compound & system & functional & remark & thermochemical threshold energy at 0 K [eV] \\
\hline
gas-phase ion-pair dissociation e⁻ + MoF$_{3}$Cl$_{2}$ → MoF$_{3}$Cl⁺ + Cl⁻ + e⁻ & - & PBE0-D3(BJ)//ωB97X-D3(BJ) & not checked against measurements & 8.22 \\
gas-phase negative ion formation via e⁻ + NbF$_{2}$Cl$_{3}$ → NbFCl$_{3}$ + F⁻ & - & B2GP-PLYP-D3(BJ)//ωB97X-D3(BJ) & not checked against measurements & 1.44 \\
gas-phase dissociative electron attachment e⁻ + As(vinyl) → As⁻ + C2H3 & - & CCSD(T)//ωB97X-D3(BJ) & not checked against measurements & 2.02 \\
electron-induced heterolytic cleavage of gas-phase B(NH$_{2}$) into the B cation and the NH$_{2}$ anion & - & r2SCAN-D4//ωB97X-D3(BJ) & not checked against measurements & 13.66 \\
gas-phase dissociative electron attachment e⁻ + nPrOH → C2H5 + CH2OH⁻ & parent molecule: 1-propanol & PBE0-D3(BJ)//ωB97X-D3(BJ) & not checked against measurements & 3.88 \\
the gas-phase dissociative electron attachment e⁻ + V(OH)4 → V(OH)3⁻ + OH & - & B2GP-PLYP-D3(BJ)//ωB97X-D3(BJ) & not checked against measurements & 3.12 \\
gas-phase DEA reaction CHBrI + e⁻ → CBrI⁻ + H & - & B2GP-PLYP-D3(BJ)//ωB97X-D3(BJ) & not checked against measurements & 1.71 \\
the gas-phase dissociative ionization e⁻ + IrCp(CO)(OH2) → IrCp(OH2)⁺ + CO + 2 e⁻ & - & PBE0-D3(BJ)//ωB97X-D3(BJ) & not checked against measurements & 8.70 \\
the gas-phase dissociative electron attachment e⁻ + GeMe(OH) → GeMe⁻ + OH & - & B2GP-PLYP-D3(BJ)//ωB97X-D3(BJ) & not checked against measurements & 3.66 \\
reaction CrOCl$_{2}$(g) + e⁻ → CrCl$_{2}$⁺(g) + O(g) + 2e⁻ & - & r2SCAN-D4//ωB97X-D3(BJ) & not checked against measurements & 14.58 \\
gas-phase ion-pair formation e⁻ + Mg(NH2)(NEtMe) → Mg(NH2)⁻ + NEtMe⁺ (rearranged) + e⁻ & - & B2GP-PLYP-D3(BJ)//ωB97X-D3(BJ) & not checked against measurements & 7.17 \\
the gas-phase dissociative ionization e⁻ + Ru(CO)3(py) → Ru(CO)2(py)⁺ + CO + 2 e⁻ & py: pyridine & B2GP-PLYP-D3(BJ)//ωB97X-D3(BJ) & not checked against measurements & 8.42 \\